Simulation summary

We ran Boltzmann equation in r²SCAN+U, with Sc's mass set to 27 on delafossite CuScO2 (R-3m) (temperature: 300, grain: 20, mass of: Sc, mass: 27.0) and found that its κl,avg (grain size 20 nm, T = 300 K, BTE/r2SCAN+U, mass of one species changed) is 10.48 W m-1 K-1.